[harmonic transition-state theory on RPBE//rev-vdW-DF2] Ir(acac)* → Ir* + acac* on the Ir(100) surface, acac: acetylacetonate (remark: no saddle was found on the path): log10 of the forward rate constant in s⁻¹ (200 °C) = 7.0, log10 of the forward rate constant in s⁻¹ (300 °C) = 8.3, log10 of the forward rate constant in s⁻¹ (400 °C) = 9.3, log10 of the backward rate constant in s⁻¹ (300 °C, per site at unit coverages) = 8.4